Calculated properties

| crystal | space group | lab value | theory | result |
|---|---|---|---|---|
| Hg2OBr | C2/c | - | hybrid DFT (HSE06) | calculated direct band gap 2.70 eV |
| LiSrN | No. 131 | - | r2SCANh | calculated direct band gap 1.79 eV; crystallographic density D$_x$ 3.36 g/cm3; E$_{hull}$ (compound itself excluded from the hull) -13 meV per atom |
| Sr$_2$CuAlO$_4$ | No. 11 | - | hybrid DFT (HSE06) | calculated direct band gap 2.83 eV |
| KSrBi | No. 129 | - | hybrid DFT (HSE06) | calculated direct band gap 1.23 eV |
| Lu$_3$AsTe$_2$Cl$_2$ | No. 65 | - | DFT (r2SCAN) | calculated direct band gap 1.08 eV |
| KIO$_3$ (potassium iodate) | No. 161 | KIO3 (P1): optical gap 4.02 eV (single crystal, 298 K, optical absorption edge) | hybrid DFT (HSE06) | calculated direct band gap 4.08 eV |
| Li2FeAuAs2 | P-4m2 | - | hybrid DFT (HSE06) | calculated direct band gap 0.92 eV |
| Mg$_3$ScBN$_4$ | No. 63 | - | hybrid DFT (HSE06) | calculated direct band gap 1.35 eV |
| LaAl(BO3)2 | R32 | - | hybrid DFT (HSE06) | calculated direct band gap 6.56 eV; crystallographic density D$_x$ 4.44 g/cm3; E$_{hull}$ (compound itself excluded from the hull) 84 meV per atom |
| PbFCl-type strontium fluorochloride | - | - | HSE06+D3 | calculated direct band gap 7.30 eV; crystallographic density D$_x$ 4.10 g/cm3; E$_{hull}$ (compound itself excluded from the hull) -58 meV per atom |
| WO$_3$ (tungsten trioxide) | No. 14 | WO3 (monoclinic, P21/c): band gap 2.8 eV | hybrid DFT (HSE06) | calculated direct band gap 3.18 eV |
| GaVF$_4$ | No. 12 | - | hybrid DFT (HSE06) | calculated direct band gap 3.53 eV |